Simulation summary

compound; symmetry; system; theory; remark; result; observed
SnMoS4; -; sheet; HSE12s; doubtful: the gap is so narrow that the bands may be crossed or inverted; calculated min. direct gap 0.287 eV; -
C22H24S4; P-1; -; SCC-DFTB+LJ (tight binding); -; calculated min. direct gap 1.847 eV; -
Ge2N2O; Imm2; (100) in-plane biaxial strain of +2%; HSE06@PBE; -; calculated min. direct gap 4.150 eV; -
Hg2AuAg3O8; P-1; -1% strain applied along the [100] axis; DFT-r2SCAN; -; calculated min. direct gap 0.935 eV; -
LaAsO3; R3m; -; PBEsol0+SOC; -; "calculated min. direct gap 6.219 eV; G_Hill 13.30 GPa; Hill-averaged Young's modulus 36.91 GPa; elastic tensor component C11 134.0 GPa; elastic tensor component C12 100.7 GPa; elastic tensor component C13 45.38 GPa"; -
SnO; Pmn21; under +2.25% shear between [100] and [001]; HSE06+D3(BJ); -; calculated min. direct gap 2.760 eV; unstrained SnO (P4/nmm): smallest direct gap 2.27 eV
Ba4SiCl4; C2/m; -; DFT-HSE06; -; calculated min. direct gap 0.789 eV; -
Sb2STe2; P2/m; -2% strain applied along the [010] axis; B3PW91; -; "calculated min. direct gap 1.091 eV; median ħω of optical transitions 2.624 eV"; -
chloromagnesite (MgCl2); -; -; DFT-HSE06; -; calculated min. direct gap 6.909 eV; band gap 9.2 eV
Cd3S2Se; P63mc; under an applied pressure of 2 GPa; B3PW91; -; "calculated min. direct gap 2.165 eV; median ħω of optical transitions 7.008 eV"; -
GaNaSe2; Ibam; -; HSE06+D3; -; "calculated min. direct gap 2.826 eV; hole effective mass (harmonic mean over directions) 0.591 m₀"; -
AgCuC4N6; Amm2; (001) in-plane biaxial strain of -1%; r²SCAN0; -; calculated min. direct gap 4.732 eV; -